Al-terminated L10 TiAl(001) with a flat, clean surface (primitive 2D unit cell of the surface) was studied in DFT-r2SCAN (remark: not checked against measurements), where its fraction of electrons reflected into a different band equals 0.01. Within DFT-r2SCAN, L12 Al3Lu(111) with a flat, clean surface (primitive surface cell) (remark: not checked against measurements) is found to have a fraction of electrons reflected into a different band of 0.32.